Simulation summary

Task: estimate the HSE06 hybrid DFT result for missing O atom near the interface of a Si$_4$O$_5$N$_2$ film on Si(001) (within a-Si$_4$O$_5$N$_2$, 0.6 Å beyond interface 1, first shell of 2 Si) (remark: one site in one model; this method missed its lab check).
Answer: Fermi contact coupling of 29Si at the atom carrying the most spin, charge state +1 -755.9 MHz

Task: estimate the r2SCAN meta-GGA result for the antiphase domain boundary on (110) in GaP (F-43m) (offset in-plane from the ideal structure, biaxially tensile-strained by 2% parallel to the plane) (remark: not checked against measurements).
Answer: fault energy per unit area 547 mJ/m²

Q: What does PBEsol ΔSCF on r²SCAN+rVV10 geometries give for a surface Mo atom (bonded to O and 10 Mo, and to C of the adsorbate; 1.0 Å below the adsorbate-free surface's top heavy atom) beside reacted GaEt3 (split into C4H10Ga (on O) and C2H5 (on Mo)) on Mo(110)-(2×1) with 0.5 ML of O in threefold hollow sites (at a coverage of 0.89/nm²) (remark: its lab check passed, but had no case like this; other products may be lower)?
A: The Mo 3d5/2 core-electron binding energy (CEBE) from E$_F$ on a scale anchored to one measured line is 228.12 eV and the Mo 3d5/2 binding energy shift relative to the substrate peak is 0.23 eV.

Q: What does PBEsol on HSE06 geometries give for the model's 28 Al atoms bonded to four O in the amorphous Al2O3 in a stack of orthorhombic-phase (100) HfO$_2$ on top of a-Al$_2$O$_3$ (remark: atoms' shifts narrowly missed their lab check; one small model of the interface; the frozen core made Al's shifts 12% off in test molecules)?
A: The mean initial-state Al 2p BE shift vs. the mean line inside the a-Al$_2$O$_3$ is -0.02 eV, the minimum initial-state Al 2p core-level shift relative to the mean line inside the amorphous Al$_2$O$_3$ is -0.65 eV and the Al 2p ΔBE_max (initial state, vs. a-Al$_2$O$_3$ interior mean) is 0.63 eV.

Q: What does ωB97M-V//ωB97X-D3(BJ) give for gaseous Zn(allyl) (name: (allyl)zinc)?
A: The C 2p character of the added electron's orbital in the geometry-optimised anion is 50 %, the Zn 4s character of the added electron's orbital in the geometry-optimised anion is 36 %, the share of the attached electron's orbital in the relaxed anion not accounted for by the isolated atoms' occupied shells is 11 % and the RMS orbital radius of the additional electron in the relaxed negative ion is 2.5 Å.

Task: estimate the RPBE//r²SCAN+rVV10 result for the reaction PH2* → PH* + H* (decomposition of an adsorbed fragment; the group's H moves to a surface Si atom that is two bonds from its site, and its P atom bonds to a surface Si atom that is two bonds from its site) at the two atoms of one dimer (Si-PH2 and Si-H) on otherwise bare Si(001)-(2×1) (periodic surface cell, 2.36 nm²) (remark: not checked against measurements; a bare dimer is flat rather than buckled in some state; its electronic state is in doubt).
Answer: reaction energy -0.06 eV

Task: estimate the r²SCAN with semicore states result for an In atom (bonded to 5 O at 2.06 to 2.25 Å) in amorphous In-Ga-Zn-O (In:Ga:Zn = 1:4:1) (no defects, quench #2) (remark: such values missed their lab check, which had only other elements; a learned potential made the glass).
Answer: QCC C_Q for In-115 -244 MHz

Task: estimate the r2SCAN meta-GGA result for an O atom (bonded to 2 Ga and 1 Zn; 2.59 Å from the defect) at an O vacancy holding one H (charge +1; as H on metal; the missing O was bonded to 3 Ga; nearest metals Ga at 1.7 Å, Ga at 2.0 Å, Ga at 2.2 Å, Ga at 3.5 Å and Ga at 3.5 Å) in amorphous In-Ga-Zn-O (In:Ga:Zn = 1:3:2) (remark: not checked against measurements; a learned potential made the glass; without the cell's charged background, about 0.2 eV higher per unit of positive charge; with the core hole its sign may differ).
Answer: initial-state O 1s binding energy relative to the average for oxygen in the defect-free film 0.63 eV and initial-state oxygen 1s core-electron binding energy minus that of the same atom without the defect 0.28 eV